Simulation summary

- OH-terminated α-cristobalite SiO₂(101) with 4.9 single Si-OH groups per nm², band of the O-H stretch of OH bonded to Si (one mode per cell) at the reacting site after the step O-HfCl3* + HCOOH → O-HfCl2(O2CH)* + HCl (earlier: HfCl4 binds at O-H and loses Cl as HCl), cell area 1.6 nm²: PBEsol (remark: not checked against measurements; another conformer than in r2SCAN+rVV10; the product may have lower forms) per-cell infrared absorption intensity for light polarized normal to the surface 1.6 km/mol
- SiH4 adsorbed on Mo(321) precovered with 5.4 Si per nm², 1.11 nm² cell: r2SCAN+rVV10//rev-vdW-DF2 (remark: the same calculation in rev-vdW-DF2 missed its lab check on clean surfaces; an adsorbed state may be short-lived; it may split as it lands) E_ads (negative if bound) -1.76 eV